Calculated properties

According to r2SCAN+rVV10, the RbLaS₂(0001) (R3̄m)/MnTiO₃(0001) (R3̄) interface has a work of separation of 0.530 J/m², a shortest distance across of 2.51 Å and an interface dipole of -2.34 eV.

At the r2SCAN+rVV10 level, the Mg₂Si(110) (Fm3̄m)/CaCN₂(011̄2) (R3̄m) interface shows a work of separation of 0.744 J/m², a shortest distance across of 2.18 Å and an interface dipole of 1.43 eV.

According to r2SCAN+rVV10, the CdCl₂(0001) (R3̄m)/MnPS₃(001) (C2/m) interface has a work of separation of 0.190 J/m², a shortest distance across of 3.45 Å and an interface dipole of -0.0220 eV.

According to r2SCAN+rVV10, the CaS(100) (Fm3̄m)/BeTe(100) (F4̄3m) interface has a work of separation of 0.934 J/m², a shortest distance across of 2.08 Å and an interface dipole of -2.44 eV.